{"formula": "h-boron nitride", "sg": "P6_3/mmc, hexagonal", "case": "(0001) plane strained biaxially by -1%", "xc": "optB88-vdW", "ΔE vs. the undeformed cell [meV/atom]": 6.357, "average in-plane stress (tensile positive) [GPa]": -11.26}
{"formula": "Bi2SnTe4", "sg": "I-4m2, tetragonal", "case": "uniaxial [001] strain of +1%, laterally clamped", "xc": "rev-vdW-DF2", "ΔE vs. the undeformed cell [meV/atom]": 0.970, "uniaxial stress (+ tensile, − compressive) [GPa]": 0.808}
{"formula": "HgCdSSe", "sg": "R3m, rhombohedral", "case": "uniaxially strained by +2.4% along [0001]", "xc": "LAK", "ΔE vs. the undeformed cell [meV/atom]": 3.305, "uniaxial stress (+ tensile, − compressive) [GPa]": 1.586}
{"formula": "NbTi2N3", "sg": "Immm, orthorhombic", "case": "uniaxially strained by -0.75% along [100]", "xc": "PET-OMat-S (machine-learned potential)", "ΔE vs. the undeformed cell [meV/atom]": 0.584, "uniaxial stress (+ tensile, − compressive) [GPa]": -2.485}